Compound & Space group & System & Theory & Remark & Result \\
\hline
(0001) LaF3 & - & ligand transfer F* + B(OCH3)3 → OCH3* + BF(OCH3)2, which hands OCH3 to a top La atom (originally bonded to 9 F), lateral cell area of 1.33 nm² & r2SCAN+rVV10 & this method missed its lab check on barriers; a higher saddle may lie on the way; a lower path may exist; the saddle covers only a later part of the step & intrinsic activation energy (relative to the adsorbed reactant) 1.20 eV; TS energy relative to separated reactants -0.03 eV \\
a-Y2O3/a-SiO2 interface with a nearby oxygen vacancy & - & distance to interface 1 = 3.0 Å, in a-SiO2, Si coordination number 2 & DFT-HSE06 & one site in one model; a metastable level; this method missed its lab check & (+1/0) charge transition level above the VBM of amorphous Y2O3 0.56 eV; EC − Et (+1/0, a-Y2O3) 4.59 eV; (+1/0) charge transition level above the VBM of amorphous SiO2 1.98 eV; EC − Et (+1/0, a-SiO2) 5.49 eV \\
otherwise H-covered 3C-SiC(001)-2×1 & - & reaction PH3(g) → PH2* + H* (dissociative adsorption) at the two atoms of one dimer (bare Si and bare Si), 1.52 nm² cell & r2SCAN+rVV10 & - & transition-state interatomic distance of the P–Si bond made in the reaction 2.28 Å; transition-state interatomic distance of the H–Si bond made in the reaction 2.23 Å; R(P-H) in the transition-state geometry, bond broken 1.54 Å; lower limit of the transition-state imaginary frequency 780 cm-1 \\
Zn segregated to the coincidence interface between Ru(0001) and O-terminated alpha-quartz SiO2(0001) & - & one solute per 0.82 nm² of interface, lattice-matched at 13:4 surface cells with a 13.9° twist, mismatch strain of -0.9% and -0.9% taken up by SiO2 & RPBE & the same calculation in r2SCAN missed its lab check; an idealized interface, with no sites tried inside the SiO2; may depend strongly on the coverage; the fracture surfaces are metastable; the bare oxygen-rich face may have a lower form & free-surface minus interface segregation energy per solute atom (Rice-Wang, negative = embrittling), with the solute on the Ru fracture surface -0.62 eV \\
ordered GeSe0.25S0.75 & P-1 & P_i center, chemically ordered alloy, elemental reservoirs (Δμi = 0 for all species) & r2SCAN+rVV10 with HSE06 band edges & a lower state may be missing; not checked against measurements & defect formation energy at mid-gap 1.15 eV; ground-state defect charge for EF − EV = Eg/2 -1 e \\
hydroxylated monoclinic HfO2(001) slab carrying 7.6 bridging OH groups per square nanometer & - & band of the O-H stretch of hydrogen-bonded OH bonded to two Hf (3 modes per cell) at the reacting site before the step O-H* + MoO2Cl2 → O-MoO2Cl* + HCl, lateral cell size 1.1 nm² & r2SCAN+rVV10 & such values missed their lab check in r2SCAN+rVV10 & ω_harm (intensity-weighted mean) 3442 cm-1; harmonic band position after H → D exchange 2506 cm-1 \\
SiO2(101) (α-cristobalite, 4.9 single silanols/nm²) & - & reaction O-AlMe2* + AcOH → O-AlMe(OAc)* + CH4 (co-reactant's ligand exchange; following O-H* + AlMe3 → O-AlMe2* + CH4; the grafted Al is bonded to one O and one OH of the surface), periodic cell with a 1.63 nm² cross section & HSE06-D3(BJ)//r2SCAN+rVV10 & not checked against measurements; includes a rearrangement of the surface & adsorption energy E_ads of the reactant (negative = exothermic) -1.00 eV \\
amorphous In-Ga-O with In:Ga = 1:2 & - & Ga atom (bonded to 4 O; 3.39 Å from the defect) at interstitial H (charge -1; as a hydroxyl; nearest metals Ga at 2.5 Å, Ga at 2.6 Å, In at 2.6 Å, Ga at 2.8 Å and In at 2.8 Å) & DFT-r2SCAN & not checked against measurements; a learned potential made the glass; metals trap two of the electrons, and in HSE06 such forms are almost never as stable as charge +1; includes a lasting rearrangement of the glass; without the cell's charged background, about 0.2 eV higher per unit of positive charge; with the core hole its sign may differ & Ga 1s binding energy shift in the initial-state approximation, relative to the Ga mean in the pristine film 0.10 eV; initial-state contribution to the Ga 1s binding energy shift, referenced to the same atom with no defect present 0.00 eV \\
amorphous In-Zn-O with In:Zn = 5:1 & - & O atom (bonded to 3 In and 1 Zn at 1.99 to 2.22 Å), pristine, quenched model 5 & DFT-r2SCAN & such values missed their lab check; a learned potential made the glass & nuclear quadrupole coupling constant C_Q of ¹⁷O -1.18 MHz; EFG asymmetry parameter η 0.74 \\
an extra Ni atom in amorphous Ni55W45 & - & relaxed from the largest voids, mean over sites & DFT-r2SCAN & a learned potential made the glass & Bader charge of Ni at its equilibrium site -0.36 e; Bader volume of Ni at its equilibrium site 11.4 Å³; local moment on the Ni atom at its resting site 0 μ_B; nearest-neighbour distance from Ni at its equilibrium position 2.33 Å \\
GeSe2 in the amorphous state & - & one N2 molecule & PBE0-D3(BJ) on r2SCAN+rVV10 geometries & not checked against measurements; a learned potential made the glass; in some cells counted from a lower form of the glass & solution energy at the most stable site (relative to the free gas, negative if bound, median of 5 cells) -0.23 eV \\
substitutional O2 on the Te site in a freestanding 2H-MoTe2 monolayer & - & - & dielectric-dependent range-separated hybrid r2SCAN & a charge is only barely stable; such values missed their lab check & (+1/0) defect level above the top of the valence band 0.10 eV; (+1/0) defect level below the bottom of the conduction band 1.80 eV; vacuum-referenced (+1/0) charge transition level -5.30 eV \\
ordered Hf0.5Zr0.5O2 & Pc & O_i-Ta_Hf complex, polar orthorhombic phase, Hf and Zr in alternate (001) planes, charge -2, spin 1/2, about C1 symmetry, nucleus: O with 1 Ta at 2.00 Å, 1 Zr at 2.10 Å, 2 Hf at 2.13 to 2.76 Å and 1 O at 2.27 Å, part of the defect, 2.0 Å from the atom with the most spin & DFT-HSE06 & - & a_iso(¹⁷O) 1.09 MHz; ¹⁷O dipolar hyperfine coupling T (A∥ = a_iso + 2T) -3.71 MHz; ¹⁷O NQCC -1.95 MHz; EFG asymmetry parameter η 0.29; spin density integrated over the atom's Voronoi cell 0.029 electrons; Np↑ − Np↓ in the atom's PAW sphere 0.005 electrons \\
short-circuited Au/PbZr0.5Ti0.5O3/Au heterostructure (tetragonal P4mm film, all layers (001)-oriented) & - & 17 cation planes thick, ending in (Zr,Ti)O2, ordered alloy, fcc Au strained to fit the film, abrupt single-domain model, planes counted from the interface that the polarization points away from & r2SCAN+rVV10 & not checked against measurements & cation–anion polar displacement along the film normal in cation plane 1 0.31 Å; cation–anion polar displacement along the film normal in cation plane 2 0.37 Å; cation–anion polar displacement along the film normal in cation plane 3 0.32 Å; cation–anion polar displacement along the film normal in cation plane 4 0.42 Å; cation–anion polar displacement along the film normal in cation plane 5 0.32 Å; cation–anion polar displacement along the film normal in cation plane 6 0.42 Å \\
CH3CHNCH3 adsorbed on Co/Si-terminated CoSi2(110) & - & - & rev-vdW-DF2 & this method missed its lab check on binding energies & harmonic free energy of adsorption at 10 Pa and 200 °C -0.28 eV; harmonic free energy of adsorption at 10 Pa and 300 °C 0.00 eV; harmonic free energy of adsorption at 10 Pa and 400 °C 0.27 eV \\
wurtzite AlN & P63mc & Zn on Al's site next to a vacancy of Al, charge -1, spin 3/2, about Cs symmetry, nucleus: Al with 4 N at 1.83 to 1.90 Å, 3.86 Å from the atom with the most spin, mean of 2 alike & DFT-HSE06 & - & quadrupole coupling constant CQ(²⁷Al) -6.57 MHz; EFG asymmetry parameter η 0.59; spin density integrated over the atom's Voronoi cell 0.003 electrons; s-projected spin magnetization within the atom's PAW sphere -0.003 electrons; Np↑ − Np↓ in the atom's PAW sphere -0.004 electrons; d-orbital spin population in the atom's PAW sphere 0.005 electrons \\
the reaction Al(Me-amd)(CH3)* → Al(Me-amd)* + CH3* on Al-terminated Ni2Al3(10-11) & - & Me-amd: N,N'-dimethylacetamidinate & harmonic transition-state theory on r2SCAN+rVV10//rev-vdW-DF2 & the same calculation in rev-vdW-DF2 missed its lab check on barriers; the saddle has no imaginary mode on a rigid slab & decadic logarithm of the forward rate coefficient in s⁻¹ at 200 °C -3.7; decadic logarithm of the forward rate coefficient in s⁻¹ at 300 °C -1.0; decadic logarithm of the forward rate coefficient in s⁻¹ at 400 °C 1.0; log10 kb (s⁻¹ per site, unit coverages) at 300 °C 1.3 \\
GaN(10-10) passivated with one NH2 group per top-layer Ga and one H atom per top-layer N & - & reaction NH2* + H2O2 → OOH* + NH3 (surface group's replacement), periodic cell with a 0.99 nm² cross section & transition-state theory on RPBE//r2SCAN+rVV10 & not checked against measurements & log10 k for the surface reaction of the adsorbed reactant (k in s⁻¹, 300 °C) 3.1 \\
substitution of C3H3N2⁻ for H2O in aqueous [Rh(H2O)6]³⁺ to form [Rh(C3H4N2)(OH)(H2O)4]²⁺ & - & ligand, in any protonation state: imidazole & PBE0-D3(BJ)/SMD//B3LYP-D4 with no outer waters & the same calculation in ωB97M-V/SMD missed its lab check; the method's mean absolute error on like measurements is 10.0 log units & lg K for complex formation at 25 °C 36.4 \\
Si3H8_ad → SiH3SiH2_ad + SiH3_ad on F-precovered Mo3Si(110) (Si-term., 14.8 F_ad/nm²) & - & simulation cell of 1.35 nm² in the surface plane & harmonic transition-state theory on optB88-vdW//rev-vdW-DF2 & the same calculation in rev-vdW-DF2 missed its lab check on clean surfaces' barriers; the surface itself rearranges; the layer rearranges into a higher form than its reference, and a lower one may exist; the layer rearranges into a lower form than its reference; the layer has a lower arrangement that the search missed; counts from the reactant's rearranged layer; the top may be too high, as its layer is in a higher form than the reactant's; may include a further rebuilding of the surface; the barrier may be too low, as DFT didn't follow the whole path; an earlier saddle may be higher & log10 kb (s⁻¹ per site, unit coverages) at 300 °C -14.3 \\
tantalum nitride & P-62m & Br bound to the Ta vacancy, minimum-energy Ta position, Br coordination: 6 N + 1 Ta & DFT-r2SCAN & not checked against measurements; the small cell strains the interstitial, raising its energy; includes the vacancy's move to another kind of site & interstitial Br–vacancy binding energy without zero-point correction (positive = attractive) 4.95 eV; interstitial Br–vacancy binding energy including zero-point energy (positive = attractive) 4.97 eV \\
rearranged form of amorphous Al2O3 with F & - & one impact of a neutral 15 eV Ar atom, incident along the normal, aimed at a point 0.1 Å from the middle of the widest gap between the top atoms, on a line that passes 0.39 Å from Al 1.4 Å below the top and 1.55 Å from O 0.9 Å below the top, slab at 0 K, at the moment of the greatest force on the projectile & r2SCAN molecular dynamics & one trajectory, not a mean; a learned potential made the glass & total force on the impinging particle 29.3 eV/Å; distance between the projectile and the nearest Al atom 1.63 Å; depth of the impinging particle referenced to the topmost atom of the host (positive downwards) -0.10 Å; Ek(projectile) 2.79 eV \\
near-interface V_Al, SiO2 on the polar faces of Al0.25Ga0.75N & - & depth 1.4 Å in Al0.25Ga0.75N, interface 2 = N-polar (000-1) Al0.25Ga0.75N meeting SiO2, 4 N nearest neighbours & DFT-r2SCAN & one site in one model; a metastable level in HSE06; the defect moves or rebonds away from this site; includes a wider rearrangement of the stack; the same calculation in HSE06 missed its lab check & Fermi level position above the Al0.25Ga0.75N VBM where the stable charge state changes between +1 and -1 1.22 eV \\
Ni substituting for Ir at the Σ3 (111)[1-10] symmetric tilt grain boundary in CsCl-type IrAl & - & substituting on the most open Ir site, one solute atom per 0.62 nm² & DFT-r2SCAN & not checked against measurements & bulk-to-segregation-site energy difference for the solute, substitutional in bulk IrAl as reference (negative = exothermic segregation) -0.26 eV \\
the gas-phase ligand exchange WF6 + GeH4 → WHF5 + GeH3F & - & - & r2SCAN-D4//ωB97X-D3(BJ) & not checked against measurements & ΔH‡(298 K) relative to separated reactants on the singlet surface 136.0 kJ mol⁻¹ \\
vapor-phase conversion of MoO2I2 and BCl3 into MoO2ClI and BCl2I by exchange of ligands & - & - & r2SCAN-D4//ωB97X-D3(BJ) & not checked against measurements & enthalpy of reaction at 298 K 27.6 kJ mol⁻¹ \\
initially bare Cu(110), then modified (added Cl: 8.4 per nm²) & - & recoil ejection of CuCl from the surface, kick along the outward normal to the group CuCl as a whole with ligands that it shared with its neighbours, which has 7 Cu-Cu, 1 Cu-Cl and 2 Cl-Cu bonds to the surface and whose Cu lies 1.82 Å below the highest atom, 0.72 nm² cell at 0 K, one trajectory after a recoil of 5.587 eV & r2SCAN molecular dynamics & - & magnetization integrated over the atomic spheres of the CuCl at 16.34 fs 0.00 μ_B; magnetization integrated over the atomic spheres of the CuCl at 33.98 fs 0.00 μ_B; magnetization integrated over the atomic spheres of the CuCl at 51.83 fs 0.00 μ_B; magnetization integrated over the atomic spheres of the CuCl at 71.16 fs 0.00 μ_B; magnetization integrated over the atomic spheres of the CuCl at 91.88 fs 0.00 μ_B; magnetization integrated over the atomic spheres of the CuCl at 114.77 fs 0.00 μ_B \\
tantalum hemicarbide & P-3m1 & In_Ta center, chemical potentials bounded by the elemental phases or spontaneous vacancy formation, competing compounds not considered & RPBE on r2SCAN geometries & not checked against measurements & defect formation energy of dissolved In, Ta-rich chemical potentials, bulk In reference 3.42 eV; defect formation energy of dissolved In, C-rich chemical potentials, bulk In reference 2.43 eV \\
molybdenum disilicide & I4/mmm & K_Mo center & RPBE on r2SCAN geometries & not checked against measurements; may not be converged with the cell's size & defect formation energy of dissolved K, chemical potentials fixed by bulk K and bulk Mo 8.60 eV \\
MgZnO2 & Pmc21 & Ce on Zn's site, an ordered alloy & DD-RSH-CAM & not checked against measurements & 0–0 transition energy for hole capture starting from charge state +1 3.10 eV; structural relaxation energy after a defect of charge +1 captures a hole 1.34 eV; avg. phonon energy (h⁺ capture at q = +1) 72 meV; lower bound on the Huang–Rhys factor S for hole capture in charge state +1 18.6; classical activation energy for non-radiative capture of a hole by the defect with charge +1 0.57 eV; emission peak energy for radiative hole capture in charge state +1 1.75 eV \\
acidic Ta–O hydrolysis (cluster: TaO(OH)2-OTaO(OH)2, model for: Ta2O5, etchant: aq. H3O⁺) & - & 1 M etchant, +3 explicit H2O, hydrolytic cleavage & ωB97M-V/SMD//B3LYP-D4 & this method missed its lab check; the metal has fewer neighbors than in many solids, so may react far more easily than its film; the metal may hold too few waters; ωB97M-V's barriers on metals are below measured ones; forms with a further bridge, which can be much lower, were left out & Gibbs free energy of activation ΔG‡ at 25 °C for the greatest climb from the reactants or any previously reached minimum 67.7 kJ mol⁻¹; base-10 logarithm of the per-bond Eyring rate in s⁻¹ at 25 °C and an etchant concentration of 1 mol L⁻¹ 0.9 \\
N3Nb4 & I4/mmm & Pt_i migration & PBEsol on r2SCAN geometries & not checked against measurements & in-plane migration barrier, (001) plane 3.54 eV; Em (3D), upper bound 4.21 eV; dissolution energy of Pt at the rate-limiting saddle point (reference: bulk platinum) 7.47 eV \\